Calculated properties

Compound  Space group  Case  Functional  Remark  Result
p(2×2)-reconstructed Si(100) slab (initially adsorbate-free, tilted dimers) with HBr added at an areal density of 1.7 nm⁻²  -  recoil ejection of Br from the surface, outermost Br coordinated to 1 Si of the surface, kicked straight out along the normal, lateral cell area 1.18 nm², 0 K  RPBE on r2SCAN geometries  the same calculation in r2SCAN missed its lab check on differences between elements' cohesive energies  frozen-atom removal energy (to take neutral Br far away with every atom frozen) 3.32 eV
fluorine-on-oxygen substitutional defect in amorphous indium-gallium-zinc oxide (In:Ga:Zn molar ratio of 1:1:2)  -  where the removed O had bonds to Zn (1.98 and 2.13 Å) and In (2.11 and 2.21 Å)  HISS  a learned potential made the glass; not checked against measurements; one site in one model  reaction energy of filling the O vacancy (negative if favourable) (from ½F2, charge 0 when empty and +1 when filled, Fermi level at the conduction band minimum) -4.40 eV; reaction energy of filling the O vacancy (negative if favourable) (from ½F2, charge +2 when empty and +1 when filled, Fermi level at the conduction band minimum) -5.74 eV
β-Ga2O3  C2/m, No. 12  Ga-site Zn (Zn_Ga), charge 0, spin 1/2, on the Ga site with 4 O at a mean 1.84 Å, about Cs symmetry, nucleus: O with 3 Ga at 1.84 to 1.92 Å, 2.78 Å from the atom with the most spin, mean of 2 alike  PBEsol on HSE06 geometries  -  isotropic ¹⁷O hyperfine coupling a -0.60 MHz; axial ¹⁷O hyperfine coupling b (A∥ = a + 2b) -5.28 MHz; quadrupole coupling eQVzz/h of ¹⁷O 6.45 MHz; net spin on the atom (in its Voronoi cell) 0.032 electrons
4H-SiC  P63mc  interstitial Pt, net spin 0 μB at charge +2 and 1 μB at charge +1  HISS + one-dimensional multiphonon theory with HSE06 coupling  from an extrapolated curve; such values missed their lab check badly, and real capture can be far faster  direct multiphonon capture cross-section at 300 K (hole capture at charge +1) 2.2e-17 cm²
pristine (10-10)-oriented slab of wurtzite-phase ZnO  -  N atom (in C2H6N; bonded to 2 C, and to 2 Zn of the surface; one of 2 alike) of the adsorbed product of the step Hf(NMe2)3* → Hf(NMe2)2* + NMe2* (earlier: Hf(NMe2)4 dissociates at its bond to NMe2), areal coverage of 0.75 per square nanometer  r2SCAN on r2SCAN+rVV10 geometries  the product may have lower forms  Bader charge of N (ground state) -1.25 e; Bader charge of N (with the core hole, counting its charge) -1.19 e; adsorbate's gain of Bader electrons with the core hole (which overstates the charge transfer) 0.31; range of the initial-state N 1s shifts over the like atoms (highest less lowest) 0.30 eV
YAlO3 with the perovskite structure  -  SG Pnma, σ_ij = 0, pseudocubic a ≤ b ≤ c  DFT (PBEsol)  the same calculation in r2SCAN+rVV10 missed its lab check  soft-mode frequency along a 221 cm-1; soft-mode frequency along b 231 cm-1; soft-mode frequency along c 231 cm-1; soft-mode share of the ionic permittivity along a 0.63; soft-mode share of the ionic permittivity along b 0.32; soft-mode share of the ionic permittivity along c 0.32
amorphous Ga-Zn mixed oxide with a molar Ga-to-Zn ratio of 1:2  -  Ga atom (bonded to 4 O at 1.81 to 1.87 Å), quenched, defect-free, sample ID 1  r2SCAN meta-GGA  such values missed their lab check; a learned potential made the glass  quadrupole coupling C_Q of ⁷¹Ga -9.7 MHz; field-gradient asymmetry η 0.16
initially bare amorphous Al2O3, after replacing 9.9 O per nm² by 2 F each  -  1.11 nm² cell  rev-vdW-DF2//r2SCAN+rVV10  a rebuilt layer, which a real surface needn't reach; one patch of a glass that a learned potential made; the slab may be too thin  shift of the vacuum level from the unmodified surface (against the potential deep in the slab) 1.69 eV
a vacancy of O at the 180° domain wall on (010) in polar orthorhombic (Pca21) Hf0.5Zr0.5O2  -  with the tetragonal pattern reversed and the polar layers in register, which is locally Pbca, cations ordered in planes that alternate along c, charge 0, defect at (0.25, 0.75, 0.25) of the non-polar parent's cell, 3-fold O site, one defect per 53 Å² of wall, wall moving with oxygen crossing the cation plane  r2SCAN on r2SCAN+rVV10 geometries  not checked against measurements  barrier for the wall to step through the defect (easier direction) 0.713 eV; barrier for the wall to step through the defect (harder direction) 0.780 eV; highest overall climb for the wall to pass the defect (easier direction) 0.823 eV; highest overall climb for the wall to pass the defect (harder direction) 0.837 eV; barrier for the same area of wall without the defect 0.774 eV
OH-terminated amorphous SiO2 (4.1 OH nm⁻²)  -  band of the scissor of SiH2 bonded to I and O (one mode per cell) at the reacting site after the step O-H* + SiH2I2 → O-SiH2I* + HI, A_cell = 1.5 nm²  DFT (PBEsol)  not checked against measurements; one small patch, and a learned potential made the glass; the product may have lower forms; rough, from few k-points  infrared intensity (per cell, summed over both in-plane directions) 35 km/mol
low-density a-InGaZnO4 model with ρ = 5.24 g·cm⁻³  -  Ga atom (bonded to 4 O; 3.55 Å from the defect) at interstitial H (charge +1; as a hydroxyl; nearest metals Ga at 2.3 Å, Zn at 2.6 Å, In at 2.6 Å, Zn at 3.1 Å and Zn at 3.4 Å)  r2SCAN meta-GGA  such values missed their lab check; a learned potential made the glass  quadrupole coupling C_Q of ⁷¹Ga 12.6 MHz; field-gradient asymmetry η 0.62
Si(111)-2×2 adatom surface, otherwise clean  -  reaction H* + H* → H2(g) (recombinative desorption) at an adatom and the nearest rest atom (Ge-H and Ge-H), lateral cell area of 1.54 nm²  r2SCAN+rVV10  its electronic state is in doubt  zero-point correction to the activation barrier -0.08 eV
Ti(HBr)N* formation from Ti(NH)Br* on N/Ti-terminated TiN(100)  -  -  harmonic transition-state theory on optB88-vdW//rev-vdW-DF2  the same calculation in rev-vdW-DF2 missed its lab check on barriers  log10 of the forward rate constant in s⁻¹ (200 °C) -18.8; log10 of the forward rate constant in s⁻¹ (300 °C) -13.2; log10 of the forward rate constant in s⁻¹ (400 °C) -9.2; log10 of the backward rate constant in s⁻¹ (300 °C) 12.1
N on O's site in amorphous In-Zn oxide (In:Zn = 1:3)  -  at an O site originally bonded to In at 2.08 Å, In at 2.11 Å, Zn at 2.15 Å, In at 2.35 Å  HSE06 (relaxed in HSE06)  a learned potential made the glass; not checked against measurements, and a related check on crystals missed; the RPA puts such levels lower in energy; one site in one model  transition level below conduction band (+1/-1) -0.06 eV
pristine AlN(10-10)  -  surface Al atom (bonded to 3 N, and to N of the adsorbate; level with the adsorbate-free surface's top heavy atom) beside intact adsorbed NH3, areal coverage of 1.08 per square nanometer  HSE06 ΔSCF on r2SCAN+rVV10 geometries  its lab check passed, but had no case like this  core-level Al 2p3/2 binding-energy shift (relative to the substrate's own line) 0.44 eV
Sc3NiSi3  C2/m  r2SCAN structure, axes b < a < c  HSE06 hybrid DFT  -  mean Fermi velocity 3.90 ×10⁵ m/s
Ga0.75Sc0.25N in the flat-layer P6_3/mmc-type hexagonal structure (planarity imposed), 4.17% of cation sites occupied by Lu  -  zero pressure, one Ga34Sc12Lu2N48 SQS  r2SCAN+rVV10  not checked against measurements  lattice constant a 3.439 Å; lattice constant c 4.575 Å
MnP-type IrSi  -  r²SCAN geometry, b < a < c setting  r2SCAN meta-GGA  the lattice has imaginary phonons at 295 K in one or more functionals  ballistic conductance per area (across the (001) plane) 0.320 ×10¹⁵ S/m²; ballistic conductance per area (across the (100) plane) 0.191 ×10¹⁵ S/m²; ballistic conductance per area (across the (010) plane) 0.694 ×10¹⁵ S/m²; ballistic conductance per area (across the (110) plane) 0.606 ×10¹⁵ S/m²; ballistic conductance per area (across the (101) plane) 0.246 ×10¹⁵ S/m²; ballistic conductance per area (across the (011) plane) 0.643 ×10¹⁵ S/m²
sphalerite-type GaN with Hf occupying 6.25% of the cation sublattice and compensating vacancies occupying 2.08% of it  -  zero pressure, one Ga44Hf3N48 SQS  r2SCAN+rVV10  -  effective coordination number of Ga 4.0; mean bond length of Ga 1.947 Å; effective coordination number of Hf 3.9; mean bond length of Hf 2.031 Å; effective coordination number of N 3.9; mean bond length of N 1.951 Å
gaseous SiHClBr  -  name: bromochlorosilyl radical  ωB97M-V without VV10//ωB97X-D3(BJ)  -  dipole moment 1.01 D
HCO adsorbed on Mo(110) precovered with 1.7 (CH3)3CN per nm²  -  1.75 nm² cell  rev-vdW-DF2  this method missed its lab check on clean surfaces; the clean surface's cell may differ in width  change in adsorption energy from the clean surface (positive if weaker) -0.08 eV
conversion of adsorbed CH3C(C)NCHC and adsorbed oxygen into adsorbed CH2C(C)NCHC and adsorbed OH on Ni(111)  -  -  optB88-vdW//rev-vdW-DF2  the same calculation in rev-vdW-DF2 missed its lab check  activation barrier from the separately adsorbed reactants 1.26 eV
hydroxylated m-HfO2(-111) slab with 2.3 singly coordinated and 2.3 bridge-bonded OH groups per nm² of surface  -  C atom (in C2F3O2; bonded to 3 F and C) of reacted CF3COOH (split into C2F3O2 (on Hf) and H (on O)), areal coverage of 0.76 per square nanometer  PBEsol ΔSCF on r2SCAN+rVV10 geometries  its lab check passed, but had no case like this; other products may be lower  core-level C 1s binding energy (from the vacuum level of the adsorbate-free surface, calibrated to one measured line) 297.45 eV
amorphous oxide with a metal composition of In:Ga:Zn = 1:4:1  -  Zn atom (bonded to 5 O; 3.82 Å from the defect) at an O vacancy holding two H (charge +2; as one H on metal and a hydroxyl; the missing O was bonded to 3 Ga; nearest metals Ga at 1.8 Å, Ga at 2.4 Å, Ga at 2.8 Å, Ga at 2.9 Å and Ga at 3.1 Å)  HSE06 on r2SCAN geometries  such values missed their lab check; a learned potential made the glass  quadrupole coupling C_Q of ⁶⁷Zn -6.0 MHz